DFT results

Q: What does r2SCAN give for Li2BrClF8 [P-4]?
A: The atomic volume is 14.7 Å^3/atom.

Q: What does r2SCAN give for monoclinic CdPb3Sn2Te6 [#6] (P = 3 GPa)?
A: The atomic volume is 31.0 Å^3/atom.

Task: estimate the r2SCAN result for orthorhombic In2SeBrCl3 [#42].
Answer: atomic volume 32.0 Å^3/atom

Task: estimate the SevenNet-l3i5 (machine-learned potential) result for tetragonal Sc2NbSi2 [#127].
Answer: atomic volume 18.3 Å^3/atom

Task: estimate the HSE06 result for trigonal La3Pb2Ga [#164].
Answer: atomic volume 30.9 Å^3/atom

Q: What does r2SCAN give for Ga4In2PSb5 [P3m1]?
A: The atomic volume is 29.4 Å^3/atom.

Task: estimate the PET-MAD-S 1.6+D3(BJ) (machine-learned potential) result for orthorhombic Rb2Na2TiSe4 [#21].
Answer: atomic volume 32.4 Å^3/atom

Q: What does PBEsol+U+D3(BJ)-ATM give for trigonal BeZn2Te3 [#156] (P = 1 GPa)?
A: The atomic volume is 24.8 Å^3/atom.

Task: estimate the PBEsol result for monoclinic NaAgAl2S2Te2 [#5].
Answer: atomic volume 25.5 Å^3/atom

Task: estimate the MACE-MPA-0 (machine-learned potential) result for rhombohedral Cu3S2 [#155].
Answer: atomic volume 15.6 Å^3/atom

Task: estimate the r²SCAN-L result for tetragonal Si5C3Ge2 [#119] ((001) plane strained biaxially by +1.6%).
Answer: atomic volume 14.2 Å^3/atom

Task: estimate the HSE06 result for L10 NiPd.
Answer: atomic volume 13.5 Å^3/atom